crystal & space group & case & theory & remark & result \\
\hline
breaking of the Ga-O bond in a cluster model of Ga$_{2}$O$_{3}$, GaF$_{2}$(H$_{2}$O)-OGa(OH)$_{2}$(H$_{2}$O), on reaction with HF$_{2}$⁻ in the aqueous phase & - & explicit solvation by 3 further H2O, 1 mol dm⁻³ etchant, mechanism in which the metal first coordinates the new ligand & LC-ωPBE-D3(BJ)/SMD//B3LYP-D4 & this method missed its lab check; includes the metal's uptake of water; the metal may hold too few waters; forms with a further bridge, which can be much lower, were left out & free energy of the product complex with respect to the isolated reactants at 25 °C -22.7 kJ/mol \\
initially bare MgO(100), after replacing 5.7 O per nm² by 2 Br each & - & surface area of 1.41 nm² per cell & r²SCAN+rVV10 & a rebuilt layer, which a real surface needn't reach; from a provisional projection & average ICOHP of uncleaved magnesium–oxygen back bonds before the surface is modified (raised surface Mg with 4 added Br attached) -1.41 eV; avg. intact Mg-O back-bond ICOHP (after modification, lifted surface Mg bonded to 4 added Br) -1.42 eV \\
RuAl(110) (clean surface) & - & Cl atom (bonded to 2 Al and 2 Ru of the surface) of reacted PCl3 (split into P (on Al and Ru) and 3 × Cl (on Al and Ru)), coverage = 1.00/nm2 & RPBE ΔSCF on r²SCAN+rVV10 geometries & not checked against measurements; other products may be lower & Cl 2p3/2 binding energy shift relative to Cl bonded to P in gas-phase PCl$_{3}$ (work function of the adsorbate-free surface added) -2.75 eV \\
the reaction TiCpCl2* → TiCpCl* + Cl* on N/Ti-terminated TiN(100) & - & - & harmonic transition-state theory on r²SCAN+rVV10//rev-vdW-DF2 & the same calculation in rev-vdW-DF2 missed its lab check on barriers & decadic logarithm of the forward rate coefficient in s⁻¹ at 200 °C 5.7; decadic logarithm of the forward rate coefficient in s⁻¹ at 300 °C 6.9; decadic logarithm of the forward rate coefficient in s⁻¹ at 400 °C 7.8; log10 of the site-normalized backward rate constant in s⁻¹ at unit coverages, 300 °C 10.5 \\
amorphous indium gallium zinc oxide with an atomic ratio of In:Ga:Zn = 2:1:2 & - & O atom (bonded to 1 In and 2 Zn at 1.85 to 2.11 Å), quenched, defect-free, sample ID 4 & HSE06 on r²SCAN geometries & such values missed their lab check; a learned potential made the glass & oxygen-17 quadrupolar coupling C_Q 5.46 MHz \\
Al3Nb & I4/mmm & interstitial Nb, having pushed one Al off its site, D022 structure & PBEsol + dilute-defect thermodynamics & not checked against measurements; may not be converged with the cell's size & effective defect formation energy in the stoichiometric compound at low temperature 6.18 eV \\
W & No. 229 & randomly placed interstitial N atoms, N$_{defects}$/N$_{sites}$ = 3.0/100 & PBEsol & - & density ρ 19.4 g/cm3; volume change relative to the perfect crystal with the same number of lattice sites (uncertainty at least 0.5 percentage points) 1.5 % \\
low-density a-InGaZnO$_{4}$ model with ρ = 5.24 g·cm⁻³ & - & O atom (bonded to 2 Ga and 1 Zn at 1.82 to 1.97 Å), quenched, defect-free, sample ID 2 & r²SCAN with semicore states & such values missed their lab check; a learned potential made the glass & oxygen-17 quadrupolar coupling C_Q 4.35 MHz \\
Re at the Σ5 (310)/[001] symmetric tilt GB in body-centred cubic Mo & - & 1 solute atom per 0.78 nm² & r2SCAN & not checked against measurements & surface segregation energy from a substitutional site in bulk Mo, solute at its most stable site on either fracture surface (negative if bound) 0.00 eV \\
rhombohedral-stacked MoSe$_{2}$ bilayer in the AbA BcB configuration & - & -4% in-plane biaxial strain, sites labeled bottom to top, uppercase for anions and lowercase for cations & r²SCAN+rVV10 & not checked against measurements & E$_{VBM}$(K) − E$_{vac}$ (top side) -5.408 eV; projected weight of the highest-energy valence band state on layer 1 from the bottom 0.00 %; projected weight of the highest-energy valence band state on layer 2 from the bottom 100 %; CBM at 0.56 of Γ→K vs. vacuum (top surface) -4.062 eV; wavefunction weight on layer 1 from the bottom at the conduction band edge E$_{c}$ 55 %; wavefunction weight on layer 2 from the bottom at the conduction band edge E$_{c}$ 45 % \\
H-covered Si(001)-2×1 & - & reaction SnCl2(g) + H* → SnHCl2* (insertion in a surface bond) at a surface Ge atom next to Si, 2.36 nm² cell & r²SCAN+rVV10 & not checked against measurements & binding energy of the reactant to the surface (negative if bound) -0.68 eV; ΔE from reactants at infinite separation to product -0.70 eV \\
Cu & No. 225 & sheared along [110] on (001), cell otherwise free to relax & r2SCAN & not checked against measurements; approximate; only a few wavevectors were tested & ideal strength (true stress, limited by elastic instability) 9.27 GPa; shear strain (engineering) at the first loss of stability 14.0 % \\
amorphous Ta2O5 with 4.7 OH per nm² & - & reaction O-H* + Ru(EtCp)2 → O-Ru(EtCp)* + EtCpH (Ru(EtCp)2 = bis(ethylcyclopentadienyl)ruthenium) at a full inhibitor layer of ethanol (bound by EtOH + OH* → C2H5O* + H2O; 4.7 per nm²), less one molecule per cell,, 1.27 nm² cell & optB88-vdW//r²SCAN+rVV10 & not checked against measurements; from a constrained structure, not a true saddle; one patch of a glass that a learned potential made; the slab has a lower form & ΔE$_{TS}$ (vs. separated reactants) 0.59 eV; barrier height measured from the adsorbed state 1.65 eV; ΔE$_{TS}$ = E$_{TS}$(with inhibitor) − E$_{TS}$(without inhibitor), best site on each surface 0.75 eV \\
amorphous Si$_{3}$N$_{4}$ with 4.3 NH$_{2}$ and 4.3 NH per 100 Å² of surface & - & MoO2Cl2 adsorbed on a full inhibitor layer of 1,2-ethanedithiol (bound by ethanedithiol + NH2* → C2H5S2* + NH3; 3.4 per nm²), less one molecule per cell,, surface cell area 1.16 nm², p = 10 Pa & transition-state theory on ωB97M-V//r²SCAN+rVV10 & not checked against measurements; one patch of a glass that a learned potential made; the reference layer relaxed to a lower form; the slab has a lower form; with estimated vibrations & log10 θ$_{mol}$,eq (fractional, non-reactive) at 400 °C -7.6 \\
wurtzite GaN & No. 186 & interstitial W ($\mathrm{W_{i}}$) diffusion, path: the lowest for long-range travel within one plane, charge +2 & HSE06 & not checked against measurements & migration energy 1.08 eV \\
Sb (single atom) / free-standing pristine 1L 1H-NbS$_{2}$ & - & - & rev-vdW-DF2 & the same calculation in r2SCAN+rVV10 missed its lab check & binding energy at the most stable site, relative to the free atom (positive = bound) 2.94 eV; ΔE$_{TS}$ for atom permeation, referenced to the gas-phase atom 2.11 eV; most favourable site energy per Sb atom relative to bulk Sb -0.02 eV; relative energy of the pass-through transition state (zero: Sb atom in its bulk) 5.03 eV \\